Calculated properties

Task: estimate the r2SCAN+rVV10 result for the reaction Al-O + H2 → Al-H + H-O of one molecule with one Al-O bond in amorphous Al2O3 (at one 1.78 Å bond picked as typical, with the attacked Al bonded to 5 O, and the leaving O to 3 Al at angles of 129° and 136° to the bond, in the product) (remark: a learned potential made the glass; other bonds change too; the attacked bond doesn't fully break).
Answer: distance from the attacked Al to the leaving O 1.88 Å, distance from the attacked Al to the molecule's attacking H 1.67 Å, distance from the molecule's attacking H to the transferred H 3.18 Å and distance from the leaving O to the transferred H 1.04 Å

Task: estimate the r2SCAN+rVV10 result for the reaction Al-O + H2O → Al-OH + H-O of one molecule with one Al-O bond in glassy HfAl<sub>2</sub>O<sub>5</sub> (at one 1.71 Å bond picked for a low transition state, with the attacked Al bonded to 4 O, and the leaving O to 2 Al and 1 Hf at angles of 123° and 128° to the bond, with the molecule beside it, before it reacts) (remark: a learned potential made the glass; other bonds change too).
Answer: distance from the attacked Al to the leaving O 1.73 Å, distance from the attacked Al to the molecule's O 2.37 Å, distance from the molecule's O to the transferred H 1.02 Å and distance from the leaving O to the transferred H 2.73 Å